monoclinic WBiO4F (P21/c, No. 14), window: 700 1400 by r2SCAN+rVV10 → frequency of the most intense Raman mode in the 700–1400 cm⁻¹ range 955 cm-1, differential Raman cross-section per unit volume of the most intense peak between 700 and 1400 cm⁻¹ 434.0 10⁻⁹ per cm and steradian, total Raman dS/dΩ (non-LO modes, 700–1400 cm⁻¹) 670.8 10⁻⁹ per cm and steradian, area of the most intense Raman band in the 700–1400 cm⁻¹ range as a percentage of the full-spectrum area 23 %, maximum zone-center phonon frequency without the nonanalytic correction 976 cm-1